Computed values

We ran GGA-PBEsol on orthorhombic ZrGe (zirconium monogermanide) (space group Cmcm, orthorhombic) (+1.5% equibiaxial strain in (001)) and found that its lowest q = 0 optical phonon frequency ν_opt (minus sign if imaginary) is 95.22 cm-1.

We ran B3LYP on monoclinic Ag2ZnSiS2Te2 (space group C2, monoclinic) and found that its lowest q = 0 optical phonon frequency ν_opt (minus sign if imaginary) is 39.63 cm-1.

When tetragonal TiAu4 (space group I4/m, tetragonal) (uniaxial strain ∥ [100]: +1.5%, transverse dimensions constant) is calculated with r²SCAN, the lowest q = 0 optical phonon frequency ν_opt (minus sign if imaginary) is 61.38 cm-1.

When trigonal ordered SnS0.5Se0.5Te (space group P3m1, trigonal) (+1% equibiaxial strain in (0001)) is calculated with rVV10 (remark: doubtful: it relaxed to a cell whose proportions differ from the given one's by over 8%), the lowest q = 0 optical phonon frequency ν_opt (minus sign if imaginary) is 18.86 cm-1.

We ran GGA-PBEsol on stannite copper zinc germanium sulfide (-1.5% biaxial (001) strain at constant perpendicular cell length) and found that its lowest q = 0 optical phonon frequency ν_opt (minus sign if imaginary) is 77.41 cm-1.

When tetragonal NbCu2 (space group I4/mmm, tetragonal) (same cell size and shape as NbNi2) is calculated with MACE-MPA-0 (machine-learned potential), the lowest q = 0 optical phonon frequency ν_opt (minus sign if imaginary) is 186.4 cm-1.

We ran rVV10 on rhombohedral SiBr3 (hexabromodisilane) (space group R-3, rhombohedral) (under 1 GPa pressure) and found that its lowest q = 0 optical phonon frequency ν_opt (minus sign if imaginary) is 35.01 cm-1.

When monoclinic Li5CuO4 (space group C2/m, monoclinic) (-1% equibiaxial strain in (100)) is calculated with GGA-PBEsol, the lowest q = 0 optical phonon frequency ν_opt (minus sign if imaginary) is 244.1 cm-1.

We ran HSE on antiperovskite Sc3InN (space group Pm-3m) (-2.4% uniaxial strain along [110]) and found that its lowest q = 0 optical phonon frequency ν_opt (minus sign if imaginary) is 153.9 cm-1.

When rhombohedral B3N2P (space group R32, rhombohedral) is calculated with GFN1-xTB (tight binding), the lowest q = 0 optical phonon frequency ν_opt (minus sign if imaginary) is 21.78 cm-1.

When rhombohedral ordered SnS0.2Se0.6Te0.2 (space group R3m, rhombohedral) (same cell size and shape as Ge5SSe3Te) is calculated with r²SCAN, the lowest q = 0 optical phonon frequency ν_opt (minus sign if imaginary) is 47.51 cm-1.

We ran r²SCAN on orthorhombic ordered Sn0.1Ge0.3Si0.6 (space group Imm2, orthorhombic) and found that its lowest q = 0 optical phonon frequency ν_opt (minus sign if imaginary) is 58.77 cm-1.

When TaNb2Mo (space group Immm) is calculated with PET-MAD-S 1.6 (machine-learned potential), the lowest q = 0 optical phonon frequency ν_opt (minus sign if imaginary) is 125.9 cm-1.

We ran r²SCAN on orthorhombic VMnIrNi (space group Pmmm, orthorhombic) (-2% [100] uniaxial strain) (remark: doubtful) and found that its lowest q = 0 optical phonon frequency ν_opt (minus sign if imaginary) is 158.5 cm-1.

When monoclinic NaZrPO5 (space group C2/c, monoclinic) is calculated with GGA-PBEsol, the lowest q = 0 optical phonon frequency ν_opt (minus sign if imaginary) is 12.10 cm-1, the average high-frequency dielectric constant is 3.404 and the directionally averaged long-wavelength refractive index is 1.845.

We ran EAM (force field) on tetragonal Fe2Ni3Au (space group P4/mmm, tetragonal) (same cell size and shape as Fe2Ni3Cu) and found that its lowest q = 0 optical phonon frequency ν_opt (minus sign if imaginary) is 74.62 cm-1.

When hexagonal TaNi5 (space group P-62m, hexagonal) is calculated with PET-OMat-S (machine-learned potential), the lowest q = 0 optical phonon frequency ν_opt (minus sign if imaginary) is 134.9 cm-1.

When rhombohedral Mg3AlGaSe6 (space group R3m, rhombohedral) (+3% [1-100] uniaxial strain) is calculated with r²SCAN+D3(BJ), the lowest q = 0 optical phonon frequency ν_opt (minus sign if imaginary) is 22.58 cm-1.

When rhombohedral FrRb2Ag3As2 (space group R-3m, rhombohedral) (same cell size and shape as FrRb2Ag3Sb2) is calculated with GGA-PBEsol, the lowest q = 0 optical phonon frequency ν_opt (minus sign if imaginary) is 26.35 cm-1.

When Cu3BS4 (space group I-42m) is calculated with GGA-PBEsol, the lowest q = 0 optical phonon frequency ν_opt (minus sign if imaginary) is 104.6 cm-1, the phonon-limited basal-plane resistivity at 300 K is 33.09 μΩ cm, the c-axis ρe-ph at 300 K is 24.18 μΩ cm, the electron-phonon coupling strength λ is 0.259 and the mean free path le of conduction electrons at 300 K is 7.796 nm.

When InGa2B2As5 (space group R3m) is calculated with PET-OMat-S (machine-learned potential), the lowest q = 0 optical phonon frequency ν_opt (minus sign if imaginary) is 36.99 cm-1.

We ran BEEF-vdW on tetragonal NiPt2 (space group I4/mmm, tetragonal) and found that its lowest q = 0 optical phonon frequency ν_opt (minus sign if imaginary) is 92.01 cm-1.

We ran r²SCAN+rVV10 on massicot (lead(II) oxide) (+1% biaxial (100) strain at constant perpendicular cell length) and found that its lowest q = 0 optical phonon frequency ν_opt (minus sign if imaginary) is 41.75 cm-1.

When trigonal Re3Se4Te2 (space group P-3m1, trigonal) is calculated with r²SCAN+rVV10, the lowest q = 0 optical phonon frequency ν_opt (minus sign if imaginary) is 10.33 cm-1.